Simulation summary

r2SCAN+rVV10 gives a neutral O atom on C's site in H-covered 4H-SiC(0001) (0.98 nm² cell) (remark: includes a rearrangement of the surface) a mean length of the O atom's bonds to the host (in the second atomic layer) of 1.80 Å, a mean length of the O atom's bonds to the host (in the fourth atomic layer) of 1.82 Å and a mean length of the O atom's bonds to the host (in the sixth atomic layer) of 1.82 Å.